Calculated properties

DD-RSH-CAM predicts that a substitutional copper impurity at the titanium site (Cu_{Ti}) in tetragonal lead titanate (P4mm) (remark: this charge state isn't settled) has a d_min(Cu–O), q = -3 of 2.02 Å and an off-centre displacement of the Cu atom at charge -3 of 0.30 Å.

HSE06 gives a substitutional aluminum impurity at the hafnium site (Al_{Hf}) in o-hafnium oxide (Pca2₁) (in its lowest form at each charge) (remark: it may have changed its form; not checked against measurements) an E_form(ε_biax = -2%) − E_form(ε_biax = 0), (001) plane, q = -1, E_F = E_V of -206 meV.

PBEsol on r2SCAN+rVV10 geometries predicts that an orthorhombic (Pca2_1) Hf₀.₅Zr₀.₅O₂(001) ferroelectric capacitor with Ti-terminated TiN(111) electrodes at zero bias (8 cation planes thick, ordered alloy, rock-salt TiN strained to fit the film, abrupt single-domain model, polarization counted from cubic fluorite, with 1 O added for each outermost cation at its top interface, polarized toward the top interface) (remark: not checked against measurements; the reference film became distorted at an interface; includes any change in the interface's reconstruction) has an energy relative to the stoichiometric interface (O₂ reference at 0 K, uncorrected) of -4.95 eV per O added.

r2SCAN-D4//ωB97X-D3(BJ) gives gaseous CH2FCF2 (name: 1,1,2-trifluoroethyl radical) an adiabatic ionization energy of 8.35 eV.